Simulation summary

Ag2Al2TeSe3 (C2), at 300 K
functional: r2SCAN+rVV10
lattice thermal conductivity (a): 0.68 W/(m K)
lattice thermal conductivity (b): 0.72 W/(m K)
lattice thermal conductivity (c): 0.79 W/(m K)

lithium aluminum diselenide (LiAlSe2) (Pna21, No. 33), T = 300 K
functional: r2SCAN
lattice thermal conductivity: 9.1 W/(m K)
isotopically pure lattice thermal conductivity: 9.5 W/(m K)
lattice thermal conductivity in 100 nm grains: 4.1 W/(m K)
lattice thermal diffusivity: 5.8 mm²/s
isochoric heat capacity: 1.58 MJ/(m³ K)
heat capacity weighted anharmonic linewidth percent of frequency: 1.3

cupric selenite (CuSeO3) (P21/c, No. 14), T = 300 K
functional: r2SCAN+rVV10
lattice thermal conductivity: 4.4 W/(m K)
isotopically pure lattice thermal conductivity: 4.5 W/(m K)
lattice thermal conductivity in 100 nm grains: 3.2 W/(m K)
lattice thermal diffusivity: 1.9 mm²/s
isochoric heat capacity: 2.38 MJ/(m³ K)
heat capacity weighted anharmonic linewidth percent of frequency: 2.4

NaInSi2O6 (C2/c, No. 15), T = 300 K
functional: r2SCAN
lattice thermal conductivity (a): 3.8 W/(m K)
lattice thermal conductivity (b): 3.4 W/(m K)
lattice thermal conductivity (c): 6.4 W/(m K)

TiSe5 (Cmcm, No. 63), T = 600 K
functional: r2SCAN+rVV10
remark: metallic, and in good metals electrons carry most of the heat; the lattice part leaves out scattering by electrons, so may be too high
lattice thermal conductivity (a): 3.5 W/(m K)
lattice thermal conductivity (b): 0.43 W/(m K)
lattice thermal conductivity (c): 1.5 W/(m K)

Li4Ca(BO3)2 (Pnnm, No. 58), T = 300 K
functional: r2SCAN
lattice thermal conductivity: 4.4 W/(m K)
isotopically pure lattice thermal conductivity: 4.5 W/(m K)
lattice thermal conductivity in 100 nm grains: 3.1 W/(m K)
lattice thermal diffusivity: 1.6 mm²/s
isochoric heat capacity: 2.73 MJ/(m³ K)
heat capacity weighted anharmonic linewidth percent of frequency: 4.0

PbCl2-type thorium disulphide (Pnma, No. 62), T = 600 K
functional: r2SCAN
lattice thermal conductivity: 1.3 W/(m K)
isotopically pure lattice thermal conductivity: 1.3 W/(m K)
lattice thermal conductivity in 100 nm grains: 1.1 W/(m K)
lattice thermal diffusivity: 0.72 mm²/s
isochoric heat capacity: 1.79 MJ/(m³ K)
heat capacity weighted anharmonic linewidth percent of frequency: 4.8

PdSeO3 (P21/m), at 300 K
functional: r2SCAN+rVV10
lattice thermal conductivity (a): 12 W/(m K)
lattice thermal conductivity (b): 11 W/(m K)
lattice thermal conductivity (c): 3.3 W/(m K)